formula; space group; case; method; remark; result
tetragonal BaTiO3; P4mm; interstitial Pd; r²SCAN with HSE06 band edges + a polaron self-interaction correction; "the perfect host is probably unstable at 0 K; a lower state may be missing; less sure for a partly filled d or f shell; the host's gap is unsure"; "(2+/+) CTL above the VBM 2.75 eV; (2+/+) CTL below the CBM 0.56 eV"
beta-gallium(III) oxide; C2/m, #12; point defect P(O), O site, CN = 3 (Ga), d_avg = 1.91 Å, M = 0 μB (q = +3), 1 μB (q = +2), metastable at q = +3; HISS; "it has rearranged away from the named sites; one charge is never the lowest (negative U); this method missed its lab check"; "(3+/2+) CTL above the VBM 3.50 eV; (3+/2+) CTL below the CBM 1.89 eV"
ordered ZnSe0.25S0.75; P-43m, #215; point defect B(Se), alloy with ordered site occupancies; r²SCAN with HSE06 band edges; "a charge may not be stable; an unsure finite-size correction; the host's gap may be too narrow"; "(5+/3+) CTL above the VBM 0.05 eV; (5+/3+) CTL below the CBM 2.99 eV"
tungsten(VI) oxide; P21/c, #14; point defect Ag(i); HSE06 hybrid DFT; "a lower state may be missing; less sure for a partly filled d or f shell; a charge may not be stable; the host's gap is unsure; this method missed its lab check"; "(3+/2+) CTL above the VBM 0.54 eV; (3+/2+) CTL below the CBM 2.63 eV; (2+/+) CTL above the VBM 0.65 eV; (2+/+) CTL below the CBM 2.52 eV"